{"compound": "monoclinic Ga2O3", "system": "cadmium substituting for gallium (Cd(Ga)), octahedral Ga site, -1 charge state", "method": "HSE06 hybrid DFT", "d(Cd–O) for the 5th–6th nearest O atoms [Å]": 2.31, "Cd–O stretching force constant for the 5th to 6th nearest O atoms [eV/Å²]": 3.0}